Computed values

We ran PBEsol on MgInP2C2 [Pmm2] and found that its volume is 16.6 Å³ per atom.
We ran PET-OMAD-S (machine-learned potential) on Hf2Zr3N5 [R-3m] (+1.2% uniaxial strain along [1-100]) and found that its volume is 11.7 Å³ per atom.
When trigonal ReMoS2Se2 [P3m1, trigonal] is calculated with LDA+SOC, the calculated band gap is 0.00 eV.
We ran PBE on orthorhombic RuWCN [Pmn2_1, orthorhombic] and found that its density of states within about 0.2 eV of the Fermi level is 0.399 states/eV per atom.
We ran PBE0 on Cu2InGaO4 [C2/m] (at 2.5 GPa) and found that its calculated band gap is 2.71 eV.
We ran PW91 on rhombohedral MoSeTe [R3m, rhombohedral] (+4.5% shear strain between [1-100] and [0001]) (remark: doubtful) and found that its electron effective mass is 0.53 electron masses.
We ran vdW-DF-cx on orthorhombic CaTiO2Se [Amm2, orthorhombic] (at 10 GPa) and found that its volume is 14.6 Å³ per atom.
When tetragonal ThAu2Al2 [P4/nmm, tetragonal] (+1.5% biaxial strain in the (110) plane, other dimensions held) is calculated with PBEsol (remark: without LO-TO splitting), the highest zone-center phonon is 327 cm⁻¹.